{"formula": "cubic Y2O3", "sg": "Ia-3", "case": "Ca on Y's site next to F on O's site, charge -1, spin 1/2, on the Y site with 6 O at a mean 2.28 Å, about C1 symmetry, nucleus: Y with 6 O at 2.24 to 2.38 Å, 3.82 Å from the atom with the most spin", "xc": "r²SCAN on HSE06 geometries", "net spin on the atom (in its Voronoi cell) [electrons]": 0.134}
{"formula": "HfO2", "sg": "Pca21", "case": "W on Hf's site, charge +1, spin 1/2, about C1 symmetry, nucleus: W with 7 O at 1.93 to 2.20 Å, part of the defect and with the most spin", "xc": "DD-PBE0 on HSE06 geometries", "remark": "the electron may be partly the host's own", "net spin on the atom (in its Voronoi cell) [electrons]": 0.751}
{"formula": "HfSiO4", "sg": "I41/amd", "case": "Ti on Hf's site, charge -1, spin 1/2, about D2d symmetry, nucleus: Si with 4 O at 1.61 to 1.63 Å, 3.6 Å from the atom with the most spin, mean of 4 alike", "xc": "HSE06", "net spin on the atom (in its Voronoi cell) [electrons]": 0.002, "net d spin on the atom (in its PAW sphere) [electrons]": 0.001}
{"formula": "4H-SiC", "sg": "P63mc", "case": "N on C's site next to S on C's site, 4H polytype, charge 0, spin 1/2, on the hexagonal site of C and the quasi-cubic site of C, about Cs symmetry, nucleus: Si with 4 C at 1.88 to 1.90 Å, 2.75 Å from the atom with the most spin", "xc": "HSE06", "remark": "probably depends on the cell's size", "net spin on the atom (in its Voronoi cell) [electrons]": 0.060, "net s spin on the atom (in its PAW sphere) [electrons]": 0.003, "net p spin on the atom (in its PAW sphere) [electrons]": 0.004, "net d spin on the atom (in its PAW sphere) [electrons]": 0.012}
{"formula": "monoclinic zirconium oxide", "case": "Nb substituting for Zr (Nb_Zr), charge -1, spin 1, about C1 symmetry, nucleus: Zr with 7 O at 2.05 to 2.29 Å, 3.43 Å from the atom with the most spin", "xc": "PBEsol on HSE06 geometries", "net spin on the atom (in its Voronoi cell) [electrons]": 0.027}
{"formula": "diamond cubic elemental silicon", "sg": "#227", "case": "Pt at a substitutional site next to S at a substitutional site (Pt_Si–S_Si), charge +1, spin 1/2, about C1 symmetry, nucleus: Si with 4 Si at 2.35 to 2.37 Å, 3.86 Å from the atom with the most spin, mean of 2 alike", "xc": "r²SCAN on HSE06 geometries", "net spin on the atom (in its Voronoi cell) [electrons]": 0.042}
{"formula": "HfZrO4", "sg": "Pc", "case": "Al on Hf's site next to Sc on Hf's site, polar orthorhombic phase, Hf and Zr in alternate (001) planes, charge -1, spin 1/2, about C1 symmetry, nucleus: Hf with 7 O at 2.03 to 2.31 Å, 4.81 Å from the atom with the most spin", "xc": "HSE06", "remark": "this charge is never the stable one", "net spin on the atom (in its Voronoi cell) [electrons]": 0.001}
{"formula": "zinc-blende Si0.5Ge0.5", "case": "Fe substituting for Si (Fe_Si), an ordered alloy, charge -1, spin 5/2, about Td symmetry, nucleus: Si with 4 Ge at 2.39 to 2.40 Å, 3.93 Å from the atom with the most spin, mean of 12 alike", "xc": "r²SCAN on HSE06 geometries", "remark": "the ground state is unsure", "net spin on the atom (in its Voronoi cell) [electrons]": 0.032}
{"formula": "hexagonal lanthanum(III) oxide", "sg": "#164", "case": "Si substituting for La next to Zr substituting for La (Si_La–Zr_La), charge +1, spin 1/2, about Cs symmetry, nucleus: Zr with 5 O at 2.04 to 2.45 Å and 1 Si at 3.09 Å, part of the defect and with the most spin", "xc": "HSE06", "remark": "this charge is never the stable one", "net spin on the atom (in its Voronoi cell) [electrons]": 0.527, "net s spin on the atom (in its PAW sphere) [electrons]": 0.064, "net p spin on the atom (in its PAW sphere) [electrons]": -0.001, "net d spin on the atom (in its PAW sphere) [electrons]": 0.295, "net f spin on the atom (in its PAW sphere) [electrons]": 0.001}
{"formula": "wurtzite zinc(II) oxide", "case": "Ir substituting for Zn (Ir_Zn), charge 0, spin 3/2, about C3v symmetry, nucleus: Ir with 4 O at 2.13 to 2.15 Å, part of the defect and with the most spin", "xc": "r²SCAN on HSE06 geometries", "net spin on the atom (in its Voronoi cell) [electrons]": 2.213}
{"formula": "diamond-cubic Ge", "sg": "Fd-3m", "case": "Ru on Ge's site, at the measured lattice, charge -1, spin 1/2, about C3v symmetry, nucleus: Ge with 4 Ge at 2.45 Å, 6.23 Å from the atom with the most spin, mean of 3 alike", "xc": "PBEsol on HSE06 geometries", "remark": "sensitive to the k-mesh", "net spin on the atom (in its Voronoi cell) [electrons]": 0.020}
{"formula": "wurtzite aluminium nitride", "case": "Sc substituting for Al next to Ti substituting for Al (Sc_Al–Ti_Al), charge 0, spin 1/2, about Cs symmetry, nucleus: Al with 4 N at 1.88 to 1.91 Å, 2.98 Å from the atom with the most spin, mean of 2 alike", "xc": "HSE06", "net spin on the atom (in its Voronoi cell) [electrons]": 0.003}